Crystal; System; Theory; Remark; Bader charge of O (ground state) [e]; Bader charge of O (with the core hole, counting its charge) [e]
α-cristobalite SiO2(101) surface with 4.9 single silanol groups per nm²; "surface O atom (bonded to Si, and to Mo of the adsorbate; 0.3 Å below the adsorbate-free surface's top heavy atom) beside the adsorbed product of the step O-SiMe3* + MoO2Cl2 → O-MoO2Cl* + SiMe3Cl (earlier: SiMe3(NMe2) binds at O-H and loses NMe2 as HNMe2), coverage = 0.61/nm2"; r2SCAN on r2SCAN+rVV10 geometries; the product may have lower forms; -1.35; -0.80